Calculated properties

optB86b-vdW gives an antiparallel ZrS2/GaSe heterobilayer with AbbA AcB stacking (ZrS2 on top) (anion positions in capital letters, lowest plane first, strained to remove the lattice mismatch) (remark: not checked against measurements; sensitive to the choice of valence shells) a relative energy ΔE referenced to AbbA BaC stacking of 58.41 meV per unit cell and an interlayer separation measured between the facing planes of atoms of 3.631 Å.

r²SCAN+rVV10 gives monolayer PtSe2 on monolayer GaSe in antiparallel AbbA CbA stacking (anion positions in capital letters, lowest plane first, strained to remove the lattice mismatch) (remark: not checked against measurements) a relative energy ΔE referenced to AbbA BaC stacking of 0.96 meV per unit cell, an interlayer separation measured between the facing planes of atoms of 3.152 Å, a ΔV (top vacuum − bottom vacuum) of -189.0 mV, an interlayer shear mode frequency in the rigid-layer approximation of 14.1 cm-1, an interlayer breathing mode of rigid layers of 22.4 cm-1 and a sheet density of electrons donated by the lower layer to the upper layer of 5.39 ×10¹² cm⁻².

r²SCAN+rVV10 gives an antiparallel bilayer of CdI2-type PbCl2 on InSe in AbbA CbA stacking (anion positions in capital letters, lowest plane first, strained to remove the lattice mismatch) (remark: not checked against measurements) a relative energy ΔE referenced to AbbA BaC stacking of 4.84 meV per unit cell, an interlayer separation measured between the facing planes of atoms of 2.993 Å, a ΔV (top vacuum − bottom vacuum) of 77.9 mV, an interlayer shear mode frequency in the rigid-layer approximation of 13.6 cm-1, an interlayer breathing mode of rigid layers of 23.3 cm-1 and a sheet density of electrons donated by the lower layer to the upper layer of -1.53 ×10¹² cm⁻².

HSE06-D3(BJ) on r²SCAN+rVV10 geometries predicts that an antiparallel bilayer of PtS2 on GaS in AbbA CbA stacking (sites lettered from the bottom, anions in capitals, strained to a common lattice) (remark: not checked against measurements; sensitive to the layer spacing, which this method didn't relax) has a relative energy ΔE referenced to AbbA BaC stacking of -13.09 meV per unit cell.

rev-vdW-DF2 gives monolayer SnSe2 on monolayer GaSe in antiparallel AbbA CbA stacking (anion positions in capital letters, lowest plane first, strained to remove the lattice mismatch) (remark: not checked against measurements; sensitive to the choice of valence shells) a relative energy ΔE referenced to AbbA BaC stacking of -9.15 meV per unit cell and an interlayer separation measured between the facing planes of atoms of 3.061 Å.

r²SCAN+rVV10 predicts that an antiparallel bilayer of HfSe2 on GaSe with its upper layer shifted 1/6 of the cell's long diagonal from AbbA AcB stacking (sites lettered from the bottom, anions in capitals, strained to a common lattice, AbbA BaC is at 1/3) (remark: not checked against measurements) has a relative energy ΔE referenced to AbbA BaC stacking of 36.96 meV per unit cell, an interlayer separation measured between the facing planes of atoms of 3.583 Å and a ΔV (top vacuum − bottom vacuum) of -70.3 mV.

LDA gives an antiparallel bilayer of CdI2-type CaCl2 on InSe in AbbA AcB stacking (anion positions in capital letters, lowest plane first, strained to remove the lattice mismatch) (remark: not checked against measurements) a relative energy ΔE referenced to AbbA BaC stacking of 62.11 meV per unit cell, an interlayer separation measured between the facing planes of atoms of 3.659 Å and a ΔV (top vacuum − bottom vacuum) of 72.9 mV.